DFT results

Formula  Space group  Case  Functional  Remark  Result  observed
TaNb  Pm-3m  -  SevenNet-l3i5 (machine-learned potential)  -  K_0 185 GPa  -
triclinic In₃Ga₃As₄Sb₂  P1  neutral In on the Ga site (next to 3 As and 1 Sb), 24-atom cell, chemical potentials of the pure elements  PW91  doubtful: it includes the strain energy of another functional's geometry  energy of formation 0.32 eV  -
tetragonal AgTa₂Sb₃  P4̄m2  -  rVV10  -  density of states within about 0.4 eV of the Fermi energy 0.485 states/eV per atom  -
gold  -  Zn substitutional, on 1 of 27 sublattice sites  PBEsol  -  unit cell dimension a 4.095 Å; average nearest-neighbor distance at the 12-coordinate dopant site 2.862 Å; relative change in volume per atom -0.643 %  -
orthorhombic HfZr₃CN₃  Amm2  neutral interstitial N, 32-atom cell, chemical potentials of the pure elements  PBEsol  -  energy of formation 2.55 eV  -
TiPtSi  Pnma  (010) surface, 7.6 Å film  r2SCAN  -  surface energy γ 2.41 J/m^2  -
orthorhombic NbMo  Cmmm  (010) slab, 4.5 Å thin film  PBEsol  -  calculated VBM–CBM gap 0.00 eV  -
trigonal potassium aluminium molybdate  P3̄m1  (101̄0) slab, 9.7 Å thin film  PBEsol  doubtful: it includes the strain energy of another functional's geometry  surface energy γ 1.99 J/m^2  -
cubic boron monoarsenide  -  -  HSE06@PBE  -  calculated direct gap E_g,dir 4.065 eV  smallest direct gap 4.12 eV (298 K, ellipsometry)
tetragonal TaVN  P4/nmm  neutral Ta monovacancy, simulation box of 24 atoms  LDA  -  density of states within about 0.4 eV of the Fermi energy 0.562 states/eV per atom  -
Ga2AsSb  R3m  Si substituting for Sb (site 2 of 2), 1 in 8  LDA  -  density of states within about 0.4 eV of the Fermi energy 0.123 states/eV per atom  -
monoclinic ScAlB₂N₄  Pm  -  PBEsol  -  harmonic average of the effective mass of holes over crystal directions 1.254 m₀; highest zone-center phonon frequency of the computed cell 1061 1/cm  -
trigonal MgCd₂Zn₃O₆  P3m1  In-for-Cd substitution (site 2 of 2), on 1 of 6 sublattice sites  PBE  -  unit cell dimension a 3.393 Å; lattice constant c 16.67 Å; average nearest-neighbor distance at the 4-coordinate dopant site 2.101 Å; relative change in volume per atom 0.241 %  -
hexagonal rhenium  P6₃/mmc  (0001) slab, 15.7 Å thin film  r2SCAN  -  E_vac − E_F 5.14 eV  Re (hcp, P63/mmc): work function 5.5 eV ((0001) face, highest reported value)
monoclinic Bi₃SbTe₆  Pm  2D sheet, 1L  PBE+D3(BJ)  -  ⟨d_NN⟩ 3.056 Å; geometric thickness (center to center of the outermost atoms) 7.562 Å; unit cell dimension a 4.318 Å; b-axis length 7.497 Å  -
K2Pb2Si2O7  P-3  -  HSE06+D3(BJ)  -  calculated VBM–CBM gap 4.30 eV  -
trigonal Al₂PAs  P3m1  (112̄0) slab, 7.9 Å thin film  PBE+D3(BJ)  -  electron affinity 3.83 eV  -
niobium indium carbide MAX phase  -  B-for-C substitution, on 1 of 8 sublattice sites  r2SCAN  -  substitution energy E_sub 0.17 eV  -
marcasite FeS2  Pnnm  neutral Cu interstitial, 24-atom cell  WC  -  calculated max. energy gap near E_F 0.335 eV; calculated ε(lowest unoccupied) − ε(highest occupied) 0.000 eV  -
rhombohedral CdZnSn₂O₆  R3  -  HSE06  -  calculated VBM–CBM gap 2.73 eV  -
rhombohedral boron subphosphide  R3̄m  neutral O interstitial defect, 28-atom host supercell, P-rich regime  PBE  -  energy of formation -0.59 eV  -
orthorhombic BeGeAsP  I2₁2₁2₁  -  PBE+D3  -  electron band mass 0.33 m₀  -
orthorhombic Mo₃Al  Immm  (010) slab, 8.8 Å thin film  LDA  -  E_vac − E_F 4.97 eV  -
monoclinic InGaAlAs₃  Pm  Zn-for-Al substitution (site 1 of 2), on 1 of 4 sublattice sites  PBEsol  -  substitution energy E_sub 0.96 eV  -
trigonal Ge₂InSbSe₅  P3m1  neutral Se monovacancy (site 1 of 5), simulation box of 36 atoms  rev-vdW-DF2  -  average outward movement of the atoms coordinating the defect site 0.193 Å; maximum change in position of a host atom 0.401 Å  -
rhombohedral NiFe  R3̄m  (112̄0) slab, 8.8 Å thin film  PBE  -  E_vac − E_F 4.29 eV  -
orthorhombic dizinc stannate  Pbam  (010) slab, 4.9 Å thin film  r2SCAN  -  electron affinity 4.08 eV  Zn2SnO4 (Fd-3m): electron affinity 4.33 eV
orthorhombic ScInN₂  Pmmn  -  r2SCAN  -  unit cell dimension a 3.260 Å; b-axis length 4.597 Å; lattice constant c 6.448 Å  -
B2 NiAl  Pm-3m  (110) surface, 6.1 Å film  PBE  -  density of states within about 0.2 eV of the Fermi energy 0.517 states/eV per atom  -
Bi₂Sb₂S₃Te₃  -  neutral Te monovacancy (site 2 of 3) in a sheet, 20-atom cell, chemical potentials of the pure elements  r2SCAN  doubtful: it includes the strain energy of another functional's geometry  energy of formation 1.89 eV  -
Cs3BiSbBr9  P3m1  neutral Br vacancy (next to 1 Sb), 28-atom cell  HSE06@PBE  -  calculated ε(lowest unoccupied) − ε(highest occupied) 1.270 eV; cell spin magnetic moment 1 μB; maximum site-projected spin moment 0.297 μB  -
In₂TeSe  -  2D sheet  WC  doubtful  electron affinity 4.34 eV  -